Within r²SCAN, the (101) TaPt surface in P4/mmm, tetragonal is found to have a work function of 4.87 eV. the (221) SrRh surface in Pm-3m, cubic was studied in r²SCAN, where its work function equals 2.42 eV. Within r²SCAN, the (110) TiGeSi surface in Fdd2, orthorhombic is found to have a work function of 4.29 eV. The (331) surface of CeOs2 in Fd-3m was studied in r²SCAN, where its work function equals 3.40 eV. Within r2SCAN+rVV10, the (301) LiB4N4 surface in C2/m, monoclinic is found to have a work function of 2.79 eV. Within r²SCAN, the (01-12) ScNb2C3 surface in P-3m1, trigonal is found to have a work function of 3.79 eV. Within r²SCAN, the (010) surface of Zr3NbMoMnGe3 in Pmn21 is found to have a work function of 3.10 eV. the (331) Nb3Re surface in Fm-3m, cubic was studied in r²SCAN, where its work function equals 4.06 eV. Within r²SCAN, the (021) surface of Sr2Ag5Sn3 in Ibam is found to have a work function of 3.83 eV. The (311) surface of CoAl2 in Fm-3m (no spin) was studied in r²SCAN, where its work function equals 4.30 eV. The (01-11) surface of NaHf2NS2 in P-3m1 was studied in r²SCAN, where its work function equals 3.09 eV. the (001) MgNiSi surface in P4/nmm, tetragonal (spin-unpolarized) was studied in r²SCAN, where its work function equals 3.37 eV. Within r²SCAN, the (0001) Ti2PtBN surface in R-3m, rhombohedral is found to have a work function of 4.22 eV. Within GGA-PBEsol, the (0001) LaPdPt2 surface in R-3m, rhombohedral is found to have a work function of 2.97 eV. the (101) MoSb2Te surface in P-1, triclinic was studied in r²SCAN, where its work function equals 4.39 eV. The (201) surface of B20 CoSi in P213 (no spin) was studied in r2SCAN+rVV10, where its work function equals 4.95 eV. Experiment gives CoSi (P213) a work function of 4.87 eV (polycrystal). the (3-1-21) Rh3Zn4 surface in R-3, rhombohedral was studied in r²SCAN, where its work function equals 4.48 eV. Within GGA-PBEsol, the (10-10) Mo2ZnN surface in P6_3/mmc, hexagonal is found to have a work function of 4.47 eV. the (081) Ta5B6 surface in Cmmm, orthorhombic was studied in r²SCAN, where its work function equals 4.66 eV. Within r²SCAN, the (105) surface of ThRu2Ge2 in I4/mmm is found to have a work function of 3.72 eV. the (01-12) GeTe2 surface in P-3m1, trigonal was studied in r2SCAN+rVV10, where its work function equals 5.18 eV. Within r²SCAN, the (10-10) Ca3CrN3 surface in P6_3/m, hexagonal (spin-unpolarized) is found to have a work function of 2.45 eV. the (10-11) MgTaAs2 surface in P6_3/mmc, hexagonal was studied in r²SCAN, where its work function equals 4.46 eV. the (0001) IrS2 surface in P-3m1, trigonal was studied in optB86b-vdW, where its work function equals 5.68 eV.